[PBEsol with a finer k-mesh on r2SCAN+rVV10 geometries] zero-bias MIM junction of FE HfO2(001) (Pca2_1) with Mo(110) on both sides, 8 cation planes thick, bcc Mo strained to fit the film, abrupt single-domain model, polarization counted from cubic fluorite, polarized from bottom to top, with one O moved from the film's outermost layer into the electrode at the top interface, one per 79 Å², neutral cell (remark: the same calculation in r2SCAN+rVV10 missed its lab check): energy to move that O into the electrode = 2.29 eV